First-principles data

[DFT-PBEsol] tetrataenite (FeNi), (1 1 0) surface, film 10.5 angstroms in thickness: work function φ = 4.72 eV
[DFT (LDA)] VW in Cmmm, (010) surface, 6.6 Å film: work function φ = 5.08 eV